First-principles data

When ZrAsPS₆ (space group Pm, no. 6) is calculated with GGA-PBEsol (remark: doubtful: it includes the strain energy of another functional's geometry), the mixing energy relative to ZrP₂S₆ and ZrAs₂S₆ in the P42/m structure is 3.048 meV per atom.